C11H9BrN2O2 [P-1] was studied in r2SCAN+rVV10, where its VB1–VB2 splitting equals 0.00 eV.

Within r²SCAN, Hf6PtAl2 [P-62m] is found to have a reflectance dip wavelength of 610 nm and a dip reflectivity R<sub>dip</sub> of 49 %.

HfNbAs [Pnma, no. 62] was studied in r²SCAN, where its volume-normalised absorption cross-section of a small spherical particle in water over 400–700 nm equals 13 μm²/μm³ and its volume-normalised absorption cross-section of a small spherical particle in water over 700–1350 nm equals 4.9 μm²/μm³.

Sr3Ni4Ir2As6 [Immm] was studied in r²SCAN, where its optical dielectric constant (real part, 633 nm) equals -0.70 and its imaginary part of the dielectric function at 633 nm equals 12.

Within r²SCAN, Sr<sub>4</sub>PdIn<sub>3</sub> [Pmm2, no. 25] is found to have a bulk modulus K of 30 GPa.

Sc<sub>2</sub>Ru<sub>3</sub>Al [P6<sub>3</sub>/mmc, no. 194] was studied in r²SCAN, where its principal component of the electric field gradient at the scandium site equals 0.09 ×10²¹ V/m², its EFG asymmetry parameter η at the Sc site equals 0.00, its magnitude of e²qQ/h at the Sc site equals 0.498 MHz, its position of the highest-frequency peak in the scandium NQR spectrum equals 0.107 MHz, its principal component of the electric field gradient at the ruthenium site equals -6.59 ×10²¹ V/m² and its EFG asymmetry parameter η at the Ru site equals 0.78.

ZrVSi [I4/mmm] was studied in r²SCAN, where its volume-normalised absorption cross-section of a small spherical particle in water over 400–700 nm equals 15 μm²/μm³ and its volume-normalised absorption cross-section of a small spherical particle in water over 700–1350 nm equals 4.4 μm²/μm³.

Gd<sub>2</sub>TeO<sub>6</sub> [P2<sub>1</sub>2<sub>1</sub>2<sub>1</sub>, no. 19] was studied in r²SCAN, where its energy above the hull (EAH) equals 0.0 meV/atom, its cohesion energy equals 5.76 eV per atom, its crystal density equals 7.26 g/cc and its formation enthalpy with spin-orbit coupling equals -2.710 eV per atom.

Within r2SCAN+rVV10, triclinic WHg2Br8 [P-1, no. 2] is found to have a number of 5d electrons per mercury atom in filled states of 10, a VBM-referenced center of mass of the occupied Hg 5d partial DOS of -6.54 eV, a number of 5d electrons per tungsten atom in filled states of 4.6, a number of 4p electrons per bromine atom in filled states of 5.3 and a VBM-referenced center of mass of the occupied Br 4p partial DOS of -3.02 eV.

cesium thallium trichloride (CsTlCl<sub>3</sub>) [I4/m, no. 87] was studied in r2SCAN+rVV10 shifted to the HSE06 gap, where its theoretical blueshift of the absorption onset from the bandgap equals 0.58 eV, its direct absorption onset at α = 10 μm⁻¹ equals 2.38 eV, its direct absorption coefficient at 589 nm equals 0.00 per μm and its ideal solar cell efficiency for a 0.5 μm thick absorber with direct absorption only equals 10.5 %.

Y<sub>2</sub>Pd<sub>4</sub>SnGe<sub>3</sub> [P-4m2, no. 115] was studied in r²SCAN, where its width of the hyperbolic frequency range equals 0.00 eV and its interband ε<sub>2</sub> averaged over 800–2500 nm equals 25.

Within r²SCAN, SrMnS<sub>2</sub> [Cmcm, no. 63] is found to have an energy above the hull (EAH) of 32 meV/atom, a cohesion energy of 4.49 eV per atom and a crystal density of 3.68 g/cc.